{"formula": "In4AuPd2", "sg": "C2/m", "xc": "LDA", "electronic DOS in a window of about ±0.2 eV centered on the Fermi energy [states/eV per atom]": 0.402}
{"formula": "L12 TiPd3", "sg": "Pm-3m", "case": "-1% biaxial strain in the (001) plane", "xc": "GGA-PBEsol", "electronic DOS in a window of about ±0.2 eV centered on the Fermi energy [states/eV per atom]": 0.535, "Fermi velocity averaged over the Fermi surface [10⁵ m/s]": 2.121, "elastic strain energy [meV per atom]": 2.706, "average of the two in-plane principal stresses (tension taken as positive) [GPa]": -3.120}
{"formula": "Mo6PtCu", "sg": "Pm-3", "xc": "GGA-PBEsol", "electronic DOS in a window of about ±0.2 eV centered on the Fermi energy [states/eV per atom]": 0.845, "G_H [GPa]": 112.3, "VRH-averaged elastic modulus E [GPa]": 296.3, "stiffness matrix element C11 [GPa]": 507.6, "stiffness matrix element C12 [GPa]": 156.5, "stiffness matrix element C44 [GPa]": 82.58}
{"formula": "ordered TaGe0.5Si1.5", "sg": "Amm2", "xc": "GGA-PBEsol", "electronic DOS in a window of about ±0.2 eV centered on the Fermi energy [states/eV per atom]": 0.279, "G_H [GPa]": 143.9, "VRH-averaged elastic modulus E [GPa]": 342.9, "Drude ħω_p (rms average over x, y and z) [eV]": 5.608, "direction-averaged ρλ [10⁻¹⁶ Ω m²]": 13.04, "isotropic Poisson ratio (VRH)": 0.191}
{"formula": "Al5Ir4Ti", "sg": "P4/mmm", "xc": "r2SCAN+rVV10", "electronic DOS in a window of about ±0.2 eV centered on the Fermi energy [states/eV per atom]": 0.279}
{"formula": "VZnAg2Te4", "sg": "I-4", "xc": "AM05", "electronic DOS in a window of about ±0.2 eV centered on the Fermi energy [states/eV per atom]": 0.373, "spin polarization around the Fermi energy [%]": 99.89, "maximum spin magnetic moment on a single atom [Bohr magnetons]": 1.291}
{"formula": "CoPdO2 delafossite", "case": "ε_[1-100] = +1.5%, uniaxial", "xc": "mTASK", "electronic DOS in a window of about ±0.2 eV centered on the Fermi energy [states/eV per atom]": 0.113}
{"formula": "Ta3Nb4", "sg": "I4/mmm", "case": "+1.5% biaxial strain in the (110) plane", "xc": "r2SCAN+D3(BJ)", "electronic DOS in a window of about ±0.2 eV centered on the Fermi energy [states/eV per atom]": 1.409, "elastic strain energy [meV per atom]": 4.009, "average of the two in-plane principal stresses (tension taken as positive) [GPa]": 2.391}
{"formula": "TiHf2C3", "sg": "I4/mmm", "xc": "vdW-DF-cx", "electronic DOS in a window of about ±0.2 eV centered on the Fermi energy [states/eV per atom]": 0.140}
{"formula": "C11b Pd2Hf", "xc": "N12", "electronic DOS in a window of about ±0.2 eV centered on the Fermi energy [states/eV per atom]": 0.616, "Fermi velocity averaged over the Fermi surface [10⁵ m/s]": 4.103}
{"formula": "Li2AlF6", "sg": "P-3m1", "xc": "GGA-PBEsol", "electronic DOS in a window of about ±0.2 eV centered on the Fermi energy [states/eV per atom]": 1.456, "stiffness matrix element C11 [GPa]": 52.27, "stiffness matrix element C12 [GPa]": 31.34, "stiffness matrix element C13 [GPa]": -0.73, "stiffness matrix element C33 [GPa]": 0.67, "stiffness matrix element C44 [GPa]": -0.60}
{"formula": "B20 NiSi", "sg": "P213", "xc": "TASK", "electronic DOS in a window of about ±0.2 eV centered on the Fermi energy [states/eV per atom]": 0.290}
{"formula": "ordered Ga0.5Al0.5As", "sg": "R-3m", "xc": "r²SCAN", "electronic DOS in a window of about ±0.2 eV centered on the Fermi energy [states/eV per atom]": 0.474, "Fermi velocity averaged over the Fermi surface [10⁵ m/s]": 7.228, "Drude ħω_p (rms average over x, y and z) [eV]": 6.672, "Drude plasma frequency for light polarized in the basal plane [eV]": 6.425, "c-axis Drude plasma frequency [eV]": 7.140, "direction-averaged ρλ [10⁻¹⁶ Ω m²]": 9.795}
{"formula": "Ge2S3Te", "sg": "P3m1", "case": "on the lattice of Hf2S3Te", "xc": "TPSS", "electronic DOS in a window of about ±0.2 eV centered on the Fermi energy [states/eV per atom]": 0.335}
{"formula": "PdPtTa2", "sg": "Amm2", "case": "lattice fixed to that of Zr2PtPd", "xc": "r2SCAN+SOC", "electronic DOS in a window of about ±0.2 eV centered on the Fermi energy [states/eV per atom]": 1.176, "Fermi velocity averaged over the Fermi surface [10⁵ m/s]": 2.353}
{"formula": "Ga2Ta4CN", "sg": "P-3m1", "xc": "r²SCAN", "electronic DOS in a window of about ±0.2 eV centered on the Fermi energy [states/eV per atom]": 0.297}